orthorhombic perovskite YGaO3, Zn-for-Ga substitution (Zn_{Ga}), 1 in every 8 substituted; PBEsol; ΔE_sub 3.0 eV
BaPt2Ga2, (100) slab, around 9 Å in thickness; HSE06; D(E) averaged from about 0.2 eV below to about 0.2 eV above E_F 0.376 states/eV per atom
Cr2Pd3Pt5 (space group Pm, No. 6); HSE06 (remark: not the ground state; doubtful: the cell isn't fully relaxed); D(E) averaged from about 0.4 eV below to about 0.4 eV above E_F 0.638 states/eV per atom; near-E_F spin polarization 41.01 %; largest atomic spin magnetic moment 3.624 μB; E_mix (ref. CrPd4 and CrPt4, both I4/m) 0.741 meV atom⁻¹
In3Al3N5P (space group Cm, No. 8), Ge-for-Al substitution (Ge_{Al}) (site 2 of 3), 1 in every 9 substituted; HSE06 (remark: doubtful: the k-mesh, or the interpolation on it, may be too coarse); net spin magnetization integrated over the cell 0.000 μB; largest atomic spin magnetic moment 0.000 μB
Cd2Cu3Ga (space group P6_3/mmc, No. 194); PBEsol; calculated band gap 0.0 eV
SnHfGe2O7 (space group C2, No. 5); PBEsol; formation enthalpy -2.1 eV per atom
Cr3W3B8 (space group P-1, No. 2); rev-vdW-DF2; calculated band gap 0.0 eV
ordered FeSi0.75Ge0.25 (space group Im-3m, No. 229); rMS-RPBEl; volume per atom 11 A^3/atom
Ni5Al(10-10) (space group P-62m, No. 189), slab thickness = 11.2 Å; HSE06 (remark: doubtful: it includes the strain energy of another functional's geometry); surface energy γ 1.7 J m-2
Al4N3P (space group Pm, No. 6); HSE06; calculated widest gap in the density of states around E_F 1.449 eV; calculated HOMO-LUMO energy gap ΔE_HL 1.449 eV
Cs2Li2ThSe4 (space group C2/m), neutral Se vacancy (3-fold site), 27-atom cell; r2SCAN; net spin magnetization integrated over the cell 0.000 μB; largest atomic spin magnetic moment 0.062 μB
Mg2AgAuIn2Te6 (space group P1); AK13 (remark: doubtful); hole eff. mass (directional harmonic avg.) 0.679 m_0
InAlSe2 (space group I4/mcm), (100) surface, 12.2 Å film; SG4; surface energy γ 0.2 J m-2
ordered Cd0.75Hg0.25S (space group P-43m, No. 215), Al-for-Hg substitution (Al_{Hg}), 1 in every 4 substituted; LDA (remark: doubtful); ΔE_sub -1.1 eV
CaZn2Bi2 (space group P-3m1); PBEsol; calculated band gap 0.0 eV
W2TiSiC4 (space group P3m1, No. 156), N-for-C substitution (N_{C}) (next to 4 W), 1 in every 16 substituted; HSE06; ΔE_sub -1.0 eV
Ag4Au5Cu (space group P2/m, No. 10); PET-OMat-S (machine-learned potential); formation enthalpy -0.1 eV per atom
KSr2InBr6 (space group R3, No. 146), neutral missing Sr atom (V_{Sr}) (site 1 of 2), 30-site supercell; HSE06; calculated widest gap in the density of states around E_F 2.666 eV; calculated HOMO-LUMO energy gap ΔE_HL 2.666 eV
CrAu8Ag2 (space group P-1), (010) surface, 9.8 Å film; PBEsol (remark: not the ground state); surface energy γ 1.3 J m-2
Sc3NbO (space group R-3m, No. 166), Ta-for-Nb substitution (Ta_{Nb}), 1 in every 7 substituted; r2SCAN; ΔE_sub 0.3 eV
TaW6Mo (space group P4/mmm); r²SCAN+SOC; D(E) averaged from about 0.4 eV below to about 0.4 eV above E_F 0.366 states/eV per atom
Fe2Co2PtNi(10-10) (space group P-3m1, No. 164), slab thickness = 10.5 Å; BEEF-vdW; D(E) averaged from about 0.2 eV below to about 0.2 eV above E_F 0.727 states/eV per atom; near-E_F spin polarization -57.92 %; largest atomic spin magnetic moment 2.972 μB
GeS2O8 (space group C2/m, No. 12), Cl-for-O substitution (Cl_{O}) (site 3 of 3), 1 in every 24 substituted; r²SCAN+D3(BJ); unit-cell parameter a 9.341 Å; unit cell dimension b 7.233 Å; c 4.547 Å; average distance from the dopant atom to the nearest neighboring atom 2.147 Å; relative variation of the volume per atom 9.832 %
SrPd2SiAs (space group I4mm, No. 107), neutral Pd self-interstitial (Pd_{i}), 25-site supercell, all Δμ = 0 relative to the elemental phases; MACE-MPA-0 (machine-learned potential); formation enthalpy 1.3 eV
NbW3Se6Te2 (space group P3m1, No. 156), neutral antisite Nb on the Te sublattice (Nb_{Te}) (site 1 of 2), 36-site supercell, all Δμ = 0 relative to the elemental phases; HSE06 (remark: doubtful: it includes the strain energy of another functional's geometry); formation enthalpy 2.8 eV
La2PdCu3Zn4 (space group P-4m2, No. 115), Co-for-Cu substitution (Co_{Cu}) (5-fold site), 1 in every 12 substituted; r2SCAN; D(E) averaged from about 0.4 eV below to about 0.4 eV above E_F 0.637 states/eV per atom
Ti3TaW4(100) (space group Cmm2, No. 35), slab thickness = 4.7 Å; HSE06 (remark: doubtful: it includes the strain energy of another functional's geometry); surface energy γ 2.9 J m-2
Cs2MnCl6(110) (space group Fm-3m, No. 225), slab thickness = 14.3 Å; HSE06; largest atomic spin magnetic moment 3.245 μB
ZrNi2Sn (space group P63/mmc), (10-10) surface, 11.0 Å film; HSEsol (remark: doubtful: it includes the strain energy of another functional's geometry); surface energy γ 2.4 J m-2
LaZn2GaGe (space group Cmme, No. 67), Sb-for-Ge substitution (Sb_{Ge}), 1 in every 6 substituted; PBEsol; D(E) averaged from about 0.4 eV below to about 0.4 eV above E_F 0.304 states/eV per atom
CoPd3PtNi4 (space group Fmm2, No. 42); PET-OMat-S (machine-learned potential); transverse sound velocity v_t of the polycrystalline aggregate 2.474 km/s; Debye temperature from elastic wave velocities 350.9 K
TiNbMo2 (space group Fm-3m, No. 225), neutral missing Mo atom (V_{Mo}), 32-site supercell; MS-PBEl; D(E) averaged from about 0.4 eV below to about 0.4 eV above E_F 1.173 states/eV per atom